PtRhSb(013) [Pnma] by r2SCAN → workfunction 4.76 eV